DFT results

| Crystal | Symmetry | Case | Functional | Result |
|---|---|---|---|---|
| orthorhombic ZrSb3(010) surface | Pmc21 | - | r2SCAN+D4 | work function 4.55 eV |
| trigonal Dy2CF2 | P-3m1 | - | r²SCAN | volume 14.6 Å³ per atom |
| ilmenite-type zinc metatitanate(0001) surface | - | on: cation | r2SCAN+U | adsorption energy of H2O on a metal or metalloid ion -0.78 eV; adsorption energy of NH3 on a metal or metalloid ion -0.87 eV; adsorption energy of H2O on a metal or metalloid ion less that of NH3 0.09 eV |
| orthorhombic CoGa2Al(011) surface | Cmcm | - | r²SCAN | work function 4.28 eV |
| sulvanite Cu3NbTe4 | - | - | r²SCAN | volume 26.4 Å³ per atom |
| Rb2In4Se7 | P31c | (10-11) surface | r2SCAN+rVV10 | surface energy 0.39 J/m² |
| orthorhombic zinc selenate | Pnma | - | r2SCAN+rVV10 | volume 12.2 Å³ per atom |
| orthorhombic Cs3Zn3As2P(100) surface | Cmcm | - | r²SCAN | ionization energy 3.27 eV |
| monoclinic CsRb3Cd4Cl12(100) surface | Pm | - | r2SCAN+rVV10 | surface energy 0.35 J/m² |
| Cu6Au3Si | C2/m | (001) surface | r²SCAN | work function 4.87 eV |
| monoclinic lithium dihydrogen arsenate | C2/c | - | HSE | calculated band gap 5.69 eV |
| monoclinic NaCuReCl6 | P21 | - | r2SCAN+rVV10 | largest atomic moment 1.72 μB; magnetisation 0.00 T; lead of parallel spins over the best other order -10 meV per magnetic atom |